First-principles data

Within PET-OMat-S (machine-learned potential), NaIBr2 in P63/mmc is found to have a formation enthalpy of -0.98 eV/atom.
The (0001) surface of BaMo3Te3 in P63/m (11.4 Å film) was studied in r²SCAN, where its vacuum work function equals 3.27 eV.
the B4P2AsSb (11-20) surface in R3m (slab thickness = 6.7 Å) was studied in vdW-DF2, where its CBM depth below vacuum equals 4.94 eV.
Substitutional Cl on the S site (site 2 of 4) in SnBi4S7 in P-3m1 (sublattice concentration 1/21) was studied in HSE06 (remark: doubtful: it includes the strain energy of another functional's geometry), where its substitution energy E_sub equals -0.07 eV.
Substitutional As on the O site in MgLa2GeO6 in R-3 (sublattice concentration 1/18) was studied in HSE06, where its substitution energy E_sub equals 7.86 eV.
Within r²SCAN+SOC, the Ca2Rh (101) surface in I4/mcm (slab thickness = 9.2 Å) is found to have a DOS near E_F (about ±0.2 eV) of 0.629 states/eV per atom.
Within r²SCAN, substitutional Sb on the Pt site (6-fold site) in Pt3Se4 in I41/amd (sublattice concentration 1/12) is found to have a DOS near E_F (about ±0.4 eV) of 0.355 states/eV per atom.
Substitutional Ta on the Fe site (next to 4 Fe and 4 Ge) in Fe3Ge in Fm-3m (sublattice concentration 1/24) was studied in r²SCAN, where its DOS near E_F (about ±0.4 eV) equals 0.690 states/eV per atom, its spin polarization near the Fermi level equals -46.58 %, its total magnetic moment per cell equals 54.22 μB and its maximum atom-resolved spin moment equals 2.817 μB.
The (111) surface of PdZn3 in Pm-3m (4.4 Å film) was studied in LDA (remark: doubtful: it includes the strain energy of another functional's geometry), where its specific surface energy equals 1.26 J m⁻².
Within HSE06, the MoCoNi2 (001) surface in Cmcm (slab thickness = 6.2 Å) is found to have a DOS near E_F (about ±0.2 eV) of 0.495 states/eV per atom.
Within HISS, AuAsO3 in C2/m is found to have a calculated largest spacing between adjacent energy levels near the Fermi level of 0.895 eV and a calculated HOMO-LUMO energy gap ΔE_HL of 0.895 eV.
the MgTiO3 (100) surface in P-1 (slab thickness = 15.1 Å) was studied in HSE06, where its calculated electronic band gap equals 5.25 eV. In experiments on bulk MgTiO3 (geikielite, R-3), the band gap is 3.7 eV.
Within r²SCAN, substitutional Al on the Ge site (site 4 of 5) in SnGe5Te6 in Cm (sublattice concentration 1/15) is found to have a unit-cell edge length a of 7.817 Å, a unit-cell parameter b of 4.229 Å, a cell parameter along the c axis of 20.86 Å, a ⟨d_NN⟩ (dopant site, 6-fold coordination) of 2.955 Å and a ΔV/V (per-atom volumes) of -0.764 %.
Within rVV10, NbMo3SSe7 in P3m1 is found to have a DOS near E_F (about ±0.4 eV) of 0.234 states/eV per atom.
Within r²SCAN, substitutional Au on the Zn site (site 2 of 3) in La2Zn4Al3Si in C222 (sublattice concentration 1/12) is found to have a substitution energy E_sub of -0.88 eV.
Within HSE06, the BaMgAgGe2 (100) surface in I-4m2 (slab thickness = 4.5 Å) is found to have a vacuum work function of 2.79 eV.